DFT results

r2SCAN gives Cr substituting for Fe in ScFeGe in P4/nmm (1 in 8) (remark: doubtful) a ΔE_sub of 0.47 eV. HSE06 gives Ca3MgF8 in Immm a crystal density of 2.792 g/cc, an average nearest-neighbor distance of 2.107 angstrom, a unit cell dimension a of 6.873 angstrom, a cell parameter along the b axis of 7.155 angstrom, a c-axis length of 7.171 angstrom and an average nearest-neighbor distance around Mg (CN = 6) of 2.048 angstrom. LDA predicts that orthorhombic InScTe3 in Cmc2_1 has an electron effective mass of 0.44 m_e. r2SCAN+D3(BJ) predicts that a neutral Sn-on-Nb antisite (site 2 of 2) in SnZrNb2S8 in P2/m (24-atom cell) has a mean outward relaxation of the nearest neighbours around the defect of 0.073 angstrom and a maximum host-atom displacement of 0.100 angstrom.